Computed values

Task: estimate the DFT (LDA) result for yttrium oxide [R-3c] (remark: doubtful: it includes the strain energy of another functional's geometry).
Answer: energy difference ΔE with respect to the Ia-3 phase 51.14 meV/atom